Computed values

- monoclinic Na₂ZrMo₃O₁₂ (C2/c, #15): DFT (r2SCAN) distance to the next valence band 0.00 eV
- orthorhombic cadmium chromate (CdCrO₄) (Cmcm, #63): DFT (r2SCAN) distance to the next valence band 0.09 eV
- orthorhombic Rb₂WF₈ (Imm2, #44): DFT (r2SCAN) distance to the next valence band 0.06 eV
- CaV2O6 (C2/c): DFT (r2SCAN) distance to the next valence band 0.00 eV
- orthorhombic TlPrMo₂O₈ (Pbcn, #60): DFT (r2SCAN) distance to the next valence band 0.00 eV
- CsBSe3 (P21/c): r²SCAN+rVV10 distance to the next valence band 0.10 eV
- KMg4Bi3 (P4/mmm): r²SCAN+rVV10 distance to the next valence band 0.19 eV
- monoclinic Tl₂Se₅ (C2/m, #12): r²SCAN+rVV10 distance to the next valence band 0.44 eV